First-principles data

When Pb<sub>2</sub>CdF<sub>6</sub> (P-62m, #189) is calculated with HSE, the computed least direct gap is 4.27 eV and the density is 8.28 g/cm³.
We ran r2SCANh on Mg<sub>4</sub>TiSiO<sub>8</sub> (P2<sub>1</sub>/m, #11) and found that its computed least direct gap is 6.09 eV, its density is 3.34 g/cm³ and its energy above competing phases is 50 meV/atom.
When RbCu<sub>2</sub>I<sub>3</sub> (Cmcm, #63) is calculated with HSE, the computed least direct gap is 3.50 eV.
When KBeSb (P6<sub>3</sub>/mmc, #194) is calculated with HSE, the computed least direct gap is 1.84 eV.
We ran HSE on Na2SiO3 (C2/m) and found that its computed least direct gap is 6.70 eV.
We ran HSEsol on CsCuMoSe<sub>4</sub> (I-4, #82) and found that its computed least direct gap is 2.05 eV, its density is 5.09 g/cm³ and its energy above competing phases is 59 meV/atom.
When KCr<sub>9</sub>V<sub>6</sub>O<sub>20</sub> (P-1, #2) is calculated with r2SCAN+U, the computed least direct gap is 0.78 eV.
When CdTcI<sub>2</sub>Cl<sub>4</sub> (P-1, #2) is calculated with HSE, the computed least direct gap is 0.99 eV.